DFT results

Al5Cu (Pmmm), (110) slab, thickness t = 11.2 Å by DFT-LDA (remark: doubtful: it includes the strain energy of another functional's geometry) → surface energy 0.98 J/m²
Ni3PtPdGeSi3 (Pm) by WC → formation energy -0.43 eV per atom
double perovskite CoSr2TeO6, substitutional Mn on the Co site, site fraction 1/4 by HSE06 hybrid DFT → computed widest gap near the Fermi level 2.350 eV, computed gap between filled and empty levels 2.350 eV, net spin moment of the cell 14 μB, largest spin moment on one atom 4.353 μB
high-pressure clinoenstatite (MgSiO3) (C2/c), substitutional Pb on the Si site, 25% Pb substitution by AK13 (remark: doubtful) → computed widest gap near the Fermi level 3.982 eV; vs measured: undoped MgSiO3 (enstatite, Pbca): band gap 8.8 eV (300 K, normal-incidence specular reflectance)
SnSc4C2Se (P-6m2), neutral antisite Se on the Sn sublattice, 32-atom supercell, elemental reference states by DFT-LDA (remark: doubtful: it includes the strain energy of another functional's geometry) → formation energy -0.74 eV
Al6Cu3Sr2, (10-10) thin film, thickness ≈ 13 Å, indices referred to the ordered cell by HSE06 hybrid DFT → computed band gap 0.00 eV
PdScY (Pnma), substitutional Au on the Pd site, site fraction 1/8 by r2SCAN meta-GGA → density of states within about 0.4 eV of the Fermi level 1.003 states/eV per atom
CrTi2ZrN4 (R3m), (11-20) surface, 4.6 Å film by BLYP → density of states within about 0.2 eV of the Fermi level 0.478 states/eV per atom, spin polarisation near the Fermi level 0.70 %, largest spin moment on one atom 1.473 μB